Relaxed structures from a DFT study of Al on Cd's site at the Te core of the Frank partial of interstitial type in CdTe (F-43m)

They can include metastable forms and reference structures, such as a clean host or a free molecule. Learned potentials proposed many of the starting structures, and made any amorphous part.

The defect in the dipole's cell (AlCd311Te312, net moment 1 μB), relaxed in r2SCAN:
624
Lattice="24.1519 -24.6526 0.0031 23.9229 24.6526 -0.1369 0 0 18.5481" pbc="T T T"
Cd 41.672 2.277 -0.114
Te 33.536 3.314 -0.058
Cd 35.856 5.035 -0.055
Te 28.034 7.086 -0.077
Cd 22.581 8.014 -0.063
Cd 30.711 8.101 -0.103
Cd 38.485 9.257 -0.134
Te 22.671 10.867 -0.087
Cd 25.365 11.795 -0.103
Cd 17.405 12.196 -0.065
Te 27.933 -15.617 -0.032
Cd 30.627 -14.773 -0.034
Te 14.687 -12.553 0.016
Te 30.629 -11.952 -0.025
Te 22.631 -11.829 -0.025
Cd 17.25 -11.282 -0.008
Cd 33.395 -11.338 -0.022
Cd 25.3 -10.852 -0.028
Te 33.352 -8.484 -0.021
Te 17.359 -8.433 0.001
Cd 12.035 -8.139 0.011
Te 25.331 -8.01 -0.023
Cd 36.13 -7.937 -0.007
Cd 19.927 -7.169 -0.017
Cd 28.035 -7.108 -0.023
Te 12.179 -5.306 0.027
Cd 6.782 -5.094 -0.003
Te 36.082 -5.059 0.033
Te 19.947 -4.304 -0.013
Te 28.091 -4.257 -0.017
Cd 30.833 -3.424 -0.011
Cd 22.624 -3.307 -0.017
Te 30.844 -0.539 0.018
Te 22.591 -0.448 -0.024
Cd 17.033 0.342 0.004
Cd 33.574 0.351 -0.005
Cd 25.317 0.458 -0.013
Te 16.987 3.338 0.036
Te 25.292 3.312 -0.037
Cd 28.019 4.228 -0.043
Cd 19.716 4.261 -0.019
Te 19.857 7.142 -0.046
Te 11.852 8.548 0.027
Cd 14.684 8.783 -0.015
Te 14.628 11.655 -0.028
Cd 11.81 5.78 0.275
Cd 37.747 1.978 1.092
Cd 40.508 -1.372 1.998
Te 8.112 1.581 1.988
Te 43.13 -2.339 2.104
Cd 13.661 -1.038 2.098
Cd 45.528 2.388 2.117
Cd 24.17 23.226 2.122
Te 40.242 -5.8 2.185
Cd 42.995 -5.144 2.164
Te 15.997 -4.702 2.244
Cd 8.064 -1.203 2.23
Te 40.366 1.412 2.196
Cd 5.408 2.407 2.159
Te 37.401 4.512 2.243
Cd 39.966 5.754 2.153
Te 32.096 7.18 2.214
Cd 26.658 8.015 2.241
Cd 34.555 8.676 2.161
Te 26.722 10.865 2.215
Te 34.682 11.524 2.18
Cd 21.371 11.872 2.233
Cd 29.389 11.887 2.199
Te 21.413 14.708 2.202
Te 29.452 14.742 2.182
Cd 24.104 15.607 2.19
Cd 16.083 16.038 2.222
Cd 32.036 15.951 2.179
Te 24.117 18.439 2.16
Cd 26.769 19.421 2.161
Te 24.241 -23.257 2.253
Te 21.404 -19.449 2.285
Cd 24.028 -18.428 2.276
Te 16.012 -16.081 2.314
Te 31.925 -15.745 2.284
Te 23.967 -15.6 2.286
Cd 18.609 -14.916 2.298
Cd 26.624 -14.636 2.28
Te 34.683 -12.338 2.32
Te 18.655 -12.081 2.308
Cd 13.28 -11.753 2.322
Te 26.631 -11.805 2.291
Cd 21.263 -10.931 2.295
Cd 29.333 -10.934 2.289
Te 37.424 -9.033 2.305
Te 13.411 -8.911 2.344
Te 21.303 -8.081 2.299
Te 29.357 -8.097 2.296
Cd 15.937 -7.56 2.283
Cd 32.107 -7.356 2.293
Cd 23.974 -7.082 2.298
Te 8.218 -5.869 2.298
Te 32.132 -4.488 2.308
Te 24.012 -4.23 2.297
Cd 18.543 -3.396 2.307
Cd 26.722 -3.316 2.303
Te 2.892 -2.397 2.275
Te 18.49 -0.508 2.315
Te 26.729 -0.461 2.304
Cd 29.459 0.435 2.333
Cd 21.192 0.477 2.298
Te 21.147 3.338 2.295
Te 29.425 3.3 2.277
Te 12.849 4.15 2.274
Cd 23.888 4.227 2.284
Cd 32.127 4.277 2.254
Cd 15.628 4.606 2.289
Te 5.061 5.215 2.264
Cd 7.712 6.098 2.272
Te 23.952 7.079 2.257
Te 15.835 7.526 2.293
Cd 18.586 8.23 2.272
Te 18.641 11.088 2.254
Cd 13.337 12.755 2.29
Cd 10.78 -4.592 2.372
Cd 34.916 -3.818 2.368
Te 34.878 -0.88 2.359
Cd 10.537 9.489 2.366
Te 10.876 -1.756 2.46
Cd 37.066 0.024 3.998
Te 39.057 -2.041 4.324
Cd 44.418 -1.418 4.426
Te 44.314 1.39 4.444
Te 22.897 22.247 4.44
Cd 25.534 -22.24 4.531
Cd 38.915 -4.826 4.503
Te 4.033 1.446 4.46
Cd 41.659 2.27 4.548
Cd 8.998 2.375 4.518
Te 41.4 5.069 4.477
Cd 11.786 5.533 4.458
Te 35.957 7.908 4.478
Cd 30.713 8.103 4.532
Cd 38.486 9.269 4.49
Te 30.757 10.977 4.517
Cd 25.37 11.798 4.534
Cd 33.29 12.315 4.502
Te 25.426 14.642 4.508
Te 17.373 15.009 4.542
Cd 28.088 15.638 4.5
Cd 20.118 15.711 4.519
Te 20.136 18.53 4.483
Te 28.106 18.478 4.474
Cd 22.819 19.419 4.479
Te 25.309 -19.416 4.591
Cd 20.089 -18.531 4.609
Cd 27.944 -18.438 4.584
Te 20.013 -15.718 4.615
Te 27.925 -15.617 4.596
Cd 30.609 -14.756 4.581
Cd 22.641 -14.658 4.608
Te 14.686 -12.539 4.63
Te 30.625 -11.936 4.61
Te 22.634 -11.824 4.615
Cd 33.385 -11.294 4.632
Cd 17.242 -11.248 4.612
Cd 25.303 -10.85 4.613
Te 9.499 -9.494 4.64
Te 33.353 -8.452 4.621
Te 17.333 -8.397 4.603
Te 25.335 -8.008 4.617
Cd 36.137 -7.929 4.629
Cd 19.921 -7.179 4.616
Cd 28.041 -7.108 4.619
Cd 6.791 -5.076 4.592
Te 19.955 -4.315 4.609
Te 28.091 -4.256 4.624
Cd 14.682 -3.943 4.631
Cd 30.834 -3.427 4.627
Cd 22.629 -3.307 4.612
Te 6.845 -2.246 4.556
Cd 4.16 -1.371 4.587
Te 22.607 -0.45 4.611
Cd 17.096 0.425 4.642
Cd 33.569 0.355 4.636
Cd 25.329 0.459 4.621
Te 25.301 3.312 4.602
Te 33.537 3.319 4.577
Te 16.963 3.376 4.601
Cd 28.025 4.23 4.595
Cd 19.717 4.262 4.608
Cd 35.852 5.05 4.579
Te 8.982 5.181 4.605
Te 19.858 7.144 4.593
Te 28.037 7.087 4.558
Cd 22.584 8.015 4.577
Te 11.835 8.368 4.641
Cd 14.645 8.763 4.593
Te 22.677 10.867 4.55
Te 14.599 11.629 4.61
Cd 17.379 12.176 4.568
Cd 12.021 -8.129 4.672
Te 12.131 -5.292 4.745
Te 36.087 -5.051 4.671
Te 14.59 -1.085 4.684
Te 30.841 -0.54 4.659
Te 11.744 1.788 4.94
Cd 11.568 -1.063 5.089
Cd 37.733 1.989 5.669
Cd 40.501 -1.373 6.639
Te 43.124 -2.337 6.741
Cd 45.583 2.382 6.746
Te 40.237 -5.798 6.821
Cd 42.989 -5.143 6.802
Te 7.698 1.41 6.783
Te 40.326 1.408 6.842
Cd 39.956 5.76 6.785
Cd 34.555 8.668 6.801
Te 34.682 11.515 6.818
Cd 29.388 11.884 6.836
Te 21.411 14.704 6.837
Te 29.444 14.738 6.821
Cd 24.102 15.604 6.824
Cd 32.021 15.959 6.816
Te 24.123 18.437 6.795
Cd 26.777 19.421 6.789
Cd 24.17 23.243 6.751
Te 24.306 -23.238 6.872
Te 21.407 -19.457 6.924
Te 29.207 -19.397 6.916
Cd 24.025 -18.428 6.909
Te 16.005 -16.075 6.943
Te 31.9 -15.697 6.919
Te 23.974 -15.601 6.923
Cd 18.601 -14.905 6.926
Cd 26.635 -14.641 6.923
Te 34.686 -12.359 6.935
Te 18.644 -12.069 6.928
Te 26.634 -11.809 6.93
Cd 21.258 -10.929 6.933
Cd 29.336 -10.939 6.935
Te 37.422 -9.032 6.942
Te 21.298 -8.078 6.935
Te 29.362 -8.099 6.937
Cd 15.962 -7.609 6.947
Cd 32.11 -7.346 6.945
Cd 23.969 -7.078 6.933
Te 8.16 -5.863 6.939
Te 16.073 -4.754 6.941
Te 32.14 -4.479 6.947
Te 24.004 -4.227 6.937
Cd 18.586 -3.381 6.928
Cd 26.715 -3.315 6.941
Te 2.89 -2.394 6.892
Cd 8.082 -1.398 6.94
Te 18.523 -0.5 6.947
Cd 21.215 0.48 6.93
Cd 5.087 2.446 6.863
Te 21.148 3.341 6.926
Te 29.425 3.298 6.917
Cd 23.887 4.228 6.917
Cd 32.127 4.274 6.892
Te 37.397 4.504 6.872
Cd 7.711 6.163 6.903
Te 23.957 7.08 6.894
Te 32.094 7.177 6.852
Te 15.809 7.516 6.928
Cd 26.662 8.014 6.877
Cd 18.582 8.227 6.908
Cd 10.525 9.455 6.923
Te 26.722 10.864 6.853
Te 18.634 11.083 6.888
Cd 21.367 11.866 6.866
Cd 13.335 12.758 6.932
Cd 16.081 16.04 6.857
Cd 13.287 -11.782 6.951
Te 13.43 -8.942 6.97
Cd 34.925 -3.802 7.005
Te 34.904 -0.863 6.992
Te 26.72 -0.46 6.95
Cd 29.451 0.433 6.973
Cd 15.898 4.564 6.985
Cd 10.678 -4.522 7.066
Te 12.979 4.763 7.109
Te 10.753 -1.76 7.596
Te 12.034 2.178 7.652
Cd 37.073 0.034 8.672
Te 14.515 -0.905 8.844
Cd 9.233 2.534 8.795
Te 39.055 -2.047 8.966
Cd 38.913 -4.831 9.145
Cd 44.418 -1.416 9.061
Te 44.326 1.393 9.062
Te 41.397 5.075 9.107
Te 35.959 7.894 9.115
Cd 38.487 9.255 9.128
Cd 33.289 12.314 9.136
Te 25.412 14.634 9.146
Cd 28.072 15.625 9.138
Te 20.142 18.54 9.117
Te 28.073 18.462 9.122
Cd 22.826 19.426 9.109
Te 22.901 22.254 9.068
Cd 25.468 -22.23 9.236
Te 25.296 -19.406 9.235
Cd 20.087 -18.526 9.241
Cd 27.932 -18.431 9.239
Te 20.006 -15.714 9.244
Te 27.93 -15.612 9.248
Cd 22.637 -14.663 9.241
Te 22.632 -11.828 9.247
Cd 25.301 -10.852 9.247
Te 25.333 -8.01 9.25
Cd 14.647 -3.754 9.169
Cd 4.08 -1.393 9.245
Te 3.949 1.425 9.213
Cd 41.671 2.277 9.16
Te 25.291 3.311 9.241
Te 33.536 3.314 9.214
Cd 28.018 4.227 9.232
Cd 35.857 5.034 9.215
Te 9.057 5.274 9.209
Te 19.859 7.145 9.226
Te 28.034 7.084 9.197
Cd 22.583 8.015 9.209
Cd 30.711 8.099 9.17
Te 22.67 10.866 9.187
Te 30.756 10.974 9.154
Te 14.635 11.669 9.245
Cd 25.363 11.791 9.17
Cd 17.414 12.204 9.209
Te 17.387 15.032 9.178
Cd 20.134 15.723 9.155
Cd 30.622 -14.764 9.266
Te 14.688 -12.554 9.267
Te 30.628 -11.944 9.258
Cd 17.25 -11.279 9.257
Cd 33.395 -11.332 9.263
Te 9.501 -9.496 9.266
Te 33.354 -8.48 9.257
Te 17.359 -8.43 9.257
Cd 12.043 -8.166 9.294
Cd 36.132 -7.933 9.268
Cd 19.928 -7.167 9.256
Cd 28.037 -7.108 9.253
Te 12.201 -5.332 9.321
Cd 6.758 -5.111 9.266
Te 36.084 -5.056 9.306
Te 19.948 -4.301 9.265
Te 28.092 -4.257 9.257
Cd 30.834 -3.425 9.264
Cd 22.626 -3.306 9.259
Te 6.743 -2.292 9.266
Te 30.845 -0.539 9.293
Te 22.583 -0.448 9.269
Cd 17.027 0.343 9.265
Cd 33.575 0.351 9.268
Cd 25.311 0.458 9.269
Te 17.009 3.343 9.307
Cd 19.739 4.263 9.253
Te 11.849 8.614 9.302
Cd 14.691 8.799 9.26
Cd 11.812 5.865 9.565
Cd 37.749 1.978 10.364
Cd 40.508 -1.371 11.273
Te 8.082 1.559 11.256
Cd 42.993 -5.144 11.44
Te 43.13 -2.339 11.378
Cd 13.559 -1.008 11.351
Cd 5.383 2.393 11.438
Cd 45.522 2.391 11.399
Cd 39.964 5.755 11.426
Cd 34.555 8.664 11.433
Cd 32.028 15.939 11.448
Te 24.105 18.436 11.437
Cd 26.756 19.415 11.44
Cd 24.134 23.229 11.407
Te 24.234 -23.254 11.541
Cd 15.946 -7.575 11.546
Te 40.24 -5.801 11.46
Te 16.003 -4.713 11.502
Cd 8.036 -1.218 11.513
Te 40.366 1.412 11.472
Te 12.861 4.158 11.468
Cd 32.126 4.272 11.528
Te 37.4 4.512 11.515
Cd 15.632 4.633 11.53
Te 5.058 5.205 11.535
Te 23.947 7.073 11.531
Te 32.093 7.174 11.488
Cd 26.654 8.009 11.514
Cd 18.593 8.236 11.546
Te 26.718 10.859 11.489
Te 18.642 11.092 11.53
Te 34.68 11.511 11.453
Cd 21.372 11.872 11.509
Cd 29.384 11.879 11.471
Te 21.409 14.708 11.478
Te 29.443 14.734 11.455
Cd 24.099 15.604 11.466
Cd 16.081 16.036 11.498
Te 21.397 -19.447 11.562
Cd 24.02 -18.426 11.558
Te 16.008 -16.079 11.583
Te 31.927 -15.764 11.569
Te 23.963 -15.599 11.563
Cd 18.606 -14.918 11.569
Cd 26.62 -14.636 11.562
Te 34.68 -12.344 11.605
Te 18.651 -12.082 11.575
Cd 13.29 -11.797 11.587
Te 26.63 -11.805 11.568
Cd 21.261 -10.935 11.567
Cd 29.331 -10.933 11.573
Te 13.434 -8.957 11.607
Te 37.422 -9.036 11.58
Te 21.304 -8.085 11.57
Te 29.357 -8.096 11.573
Cd 32.108 -7.356 11.572
Cd 23.974 -7.085 11.571
Te 8.197 -5.882 11.571
Te 32.133 -4.489 11.582
Te 24.015 -4.233 11.57
Cd 34.917 -3.817 11.643
Cd 18.547 -3.41 11.589
Cd 26.724 -3.318 11.577
Te 2.849 -2.403 11.568
Te 34.881 -0.88 11.632
Te 18.435 -0.514 11.613
Te 26.729 -0.463 11.58
Cd 29.459 0.433 11.607
Cd 21.157 0.469 11.582
Te 21.137 3.331 11.579
Te 29.424 3.297 11.553
Cd 23.881 4.22 11.561
Cd 7.713 6.076 11.561
Te 15.84 7.542 11.566
Cd 13.334 12.751 11.567
Cd 10.786 -4.685 11.656
Cd 10.535 9.482 11.676
Te 10.857 -1.828 11.944
Cd 37.067 0.023 13.274
Te 39.056 -2.043 13.598
Cd 44.405 -1.418 13.708
Te 44.309 1.39 13.725
Cd 11.772 5.445 13.717
Te 28.1 18.474 13.749
Te 22.882 22.244 13.73
Cd 25.545 -22.24 13.814
Cd 38.913 -4.827 13.778
Te 6.818 -2.25 13.835
Te 4.043 1.443 13.754
Cd 9.121 2.262 13.775
Cd 41.655 2.274 13.825
Te 41.395 5.072 13.753
Te 28.031 7.082 13.833
Te 35.956 7.901 13.753
Cd 30.709 8.092 13.807
Cd 38.487 9.255 13.766
Te 22.675 10.864 13.825
Te 30.746 10.965 13.792
Cd 25.368 11.795 13.808
Cd 17.369 12.167 13.845
Cd 33.282 12.288 13.776
Te 25.423 14.638 13.782
Te 17.366 15.001 13.817
Cd 28.084 15.634 13.775
Cd 20.111 15.706 13.795
Te 20.13 18.525 13.759
Cd 22.812 19.416 13.758
Te 25.313 -19.416 13.866
Cd 20.085 -18.529 13.888
Cd 27.952 -18.447 13.863
Te 20.006 -15.717 13.89
Te 27.926 -15.624 13.872
Cd 30.613 -14.769 13.867
Cd 22.636 -14.66 13.885
Te 14.688 -12.553 13.909
Te 30.626 -11.948 13.887
Te 22.629 -11.825 13.89
Cd 17.242 -11.26 13.883
Cd 33.384 -11.301 13.918
Cd 25.299 -10.852 13.888
Te 9.474 -9.525 13.913
Te 33.351 -8.46 13.898
Te 17.336 -8.409 13.87
Cd 12.028 -8.26 13.943
Te 25.333 -8.01 13.891
Cd 36.134 -7.933 13.904
Cd 19.923 -7.191 13.889
Cd 28.038 -7.108 13.894
Cd 6.784 -5.08 13.872
Te 36.085 -5.055 13.946
Te 19.962 -4.325 13.882
Te 28.091 -4.258 13.898
Cd 14.657 -4.091 13.898
Cd 30.835 -3.429 13.901
Cd 22.635 -3.311 13.886
Cd 4.136 -1.373 13.864
Te 22.597 -0.455 13.881
Te 30.842 -0.541 13.932
Cd 33.571 0.352 13.91
Cd 17.123 0.516 13.942
Cd 25.322 0.457 13.893
Te 25.294 3.309 13.879
Te 33.536 3.315 13.851
Te 16.927 3.413 13.885
Cd 28.02 4.225 13.87
Cd 19.703 4.267 13.888
Cd 35.852 5.044 13.854
Te 8.981 5.087 13.859
Te 19.855 7.145 13.868
Cd 22.583 8.011 13.851
Te 11.834 8.297 13.917
Cd 14.633 8.745 13.88
Te 14.589 11.613 13.885
Te 12.139 -5.427 13.999
Te 14.498 -1.225 13.962
Te 11.834 1.62 13.964
Al 11.797 -0.937 14.271
Cd 37.73 1.987 14.948
Cd 40.495 -1.374 15.916
Te 43.116 -2.341 16.023
Cd 45.588 2.382 16.022
Cd 24.171 23.242 16.032
Te 40.232 -5.804 16.096
Cd 42.984 -5.147 16.079
Te 40.324 1.407 16.118
Te 7.79 1.46 16.098
Cd 5.158 2.429 16.14
Te 37.395 4.503 16.149
Cd 39.953 5.76 16.064
Te 32.092 7.173 16.127
Cd 34.554 8.66 16.078
Te 26.72 10.863 16.128
Te 34.68 11.505 16.095
Cd 21.364 11.865 16.141
Cd 29.386 11.884 16.112
Te 21.41 14.702 16.111
Te 29.445 14.739 16.095
Cd 24.102 15.602 16.099
Cd 16.075 16.033 16.133
Cd 32.023 15.963 16.094
Te 24.125 18.435 16.07
Cd 26.78 19.42 16.067
Te 24.31 -23.24 16.151
Te 21.41 -19.456 16.198
Te 29.227 -19.41 16.184
Cd 24.03 -18.431 16.186
Te 16.001 -16.074 16.226
Te 31.913 -15.74 16.185
Te 23.972 -15.604 16.198
Cd 18.597 -14.905 16.204
Cd 26.633 -14.645 16.195
Te 34.685 -12.394 16.209
Te 18.639 -12.069 16.207
Cd 13.292 -11.812 16.239
Te 26.632 -11.812 16.204
Cd 21.254 -10.933 16.209
Cd 29.332 -10.94 16.206
Te 37.416 -9.043 16.216
Te 21.297 -8.082 16.212
Te 29.36 -8.101 16.211
Cd 15.973 -7.645 16.225
Cd 32.108 -7.347 16.219
Cd 23.968 -7.081 16.207
Te 8.17 -5.857 16.207
Te 16.082 -4.792 16.215
Te 32.139 -4.48 16.222
Te 24.006 -4.23 16.211
Cd 18.585 -3.401 16.195
Cd 26.716 -3.316 16.215
Te 2.891 -2.395 16.179
Cd 8.118 -1.33 16.152
Te 18.502 -0.513 16.209
Te 26.721 -0.462 16.218
Cd 29.452 0.431 16.244
Cd 21.201 0.477 16.195
Te 21.132 3.338 16.202
Te 29.424 3.296 16.19
Cd 23.876 4.224 16.193
Cd 32.127 4.271 16.167
Cd 7.751 6.11 16.168
Te 23.953 7.076 16.169
Te 15.812 7.506 16.207
Cd 26.659 8.012 16.152
Cd 18.574 8.222 16.187
Cd 10.539 9.413 16.201
Te 18.632 11.079 16.163
Cd 13.329 12.746 16.208
Te 13.44 -8.975 16.264
Cd 10.711 -4.557 16.274
Cd 34.924 -3.805 16.28
Te 34.903 -0.865 16.267
Cd 15.807 4.561 16.291
Te 12.899 4.624 16.369
Te 10.87 -1.74 16.549
Te 12.164 2.071 17.196
Cd 37.069 0.034 17.949
Te 14.551 -0.944 18.106
Cd 9.464 2.487 18.111
Te 39.049 -2.048 18.243
Cd 44.421 -1.418 18.337
Te 44.325 1.391 18.333
Te 22.903 22.251 18.348
Cd 38.91 -4.833 18.419
Cd 14.657 -3.784 18.442
Te 41.399 5.074 18.382
Te 35.959 7.894 18.394
Te 30.757 10.977 18.429
Cd 33.289 12.319 18.41
Te 25.42 14.639 18.42
Cd 28.08 15.634 18.413
Cd 20.131 15.719 18.429
Te 20.143 18.536 18.391
Te 28.095 18.473 18.393
Cd 22.827 19.423 18.384
Cd 25.498 -22.236 18.505
Te 25.31 -19.411 18.506
Cd 20.089 -18.526 18.515
Cd 27.948 -18.438 18.501
Te 20.006 -15.713 18.519
Cd 22.637 -14.663 18.515
Te 9.503 -9.491 18.541
Te 6.825 -2.272 18.492
Cd 4.147 -1.395 18.5
Te 3.983 1.423 18.482
Te 9.046 5.229 18.497
Te 17.384 15.025 18.452
